With ωB97X-D3(BJ), we obtain for gaseous VEt3(OH) (name: triethyl(hydroxo)vanadium) a highest Hirshfeld spin population on one ethyl ligand of 0.00 and a Hirshfeld spin population on the hydroxo ligand of 0.01.